1. amorphous SiO2 with 4.1 OH per nm², Mo(CO)6 adsorbed on a full inhibitor layer of butanoic acid (bound by nPrCOOH + OH* → C4H7O2* + H2O; 3.4 per nm²), less one molecule per cell,, 1.45 nm² cell, gas at 10 Pa: transition-state theory on ωB97M-V//r2SCAN+rVV10 (remark: not checked against measurements; one patch of a glass that a learned potential made; the slab has a lower form; with estimated vibrations) log10 θeq of the intact molecule at 250 °C, neglecting reactions -6.3